Calculated properties

DFT (PBEsol) predicts that Zn6P3I2Br in P31m, no. 157 has a polycrystalline transverse sound velocity of 1.785 km s⁻¹ and a Debye temperature from elastic constants of 203.9 K.
DFT (PBEsol) predicts that B4Sb3As in P-43m has a polycrystalline transverse sound velocity of 3.958 km s⁻¹ and a Debye temperature from elastic constants of 507.1 K.
PET-OMAD-S (machine-learned potential) gives GaAlSc4N6 in Cm, no. 8 a polycrystalline transverse sound velocity of 5.280 km s⁻¹ and a Debye temperature from elastic constants of 798.4 K.
SevenNet-0 (machine-learned potential) predicts that Al9NbTaTi in Cm, no. 8 has a polycrystalline transverse sound velocity of 2.325 km s⁻¹ and a Debye temperature from elastic constants of 310.9 K.
MACE-MPA-0 (machine-learned potential) predicts that AlLuGa2O6 in R3, no. 146 has a polycrystalline transverse sound velocity of 3.354 km s⁻¹ and a Debye temperature from elastic constants of 509.9 K.
DFT (LDA) predicts that SnCSi6 in Pm has a polycrystalline transverse sound velocity of 4.484 km s⁻¹ and a Debye temperature from elastic constants of 561.5 K.
MACE-MPA-0 (machine-learned potential) gives Al3AsP2O12 in C2, no. 5 a polycrystalline transverse sound velocity of 3.345 km s⁻¹ and a Debye temperature from elastic constants of 447.7 K.
MACE-MPA-0 (machine-learned potential) predicts that Zr2InN3 in Immm has a polycrystalline transverse sound velocity of 3.192 km s⁻¹ and a Debye temperature from elastic constants of 458.9 K.
SevenNet-l3i5 (machine-learned potential) predicts that La2ScAlO6 in Cm has a polycrystalline transverse sound velocity of 3.095 km s⁻¹ and a Debye temperature from elastic constants of 413.9 K.
GFN1-xTB (tight binding) predicts that ordered Si0.25Ge0.75C in P-43m, no. 215 has a polycrystalline transverse sound velocity of 4.792 km s⁻¹ and a Debye temperature from elastic constants of 688.6 K.
PET-OMat-S+D3(BJ) (machine-learned potential) predicts that ordered Ga0.5In0.5As0.375P0.125Sb0.5 in P3m1, no. 156 has a polycrystalline transverse sound velocity of 2.190 km s⁻¹ and a Debye temperature from elastic constants of 238.5 K.
CHGNet 0.3.0 (machine-learned potential) gives TiNi3ZnSiO8 in R3m, no. 160 a polycrystalline transverse sound velocity of 2.999 km s⁻¹ and a Debye temperature from elastic constants of 461.2 K.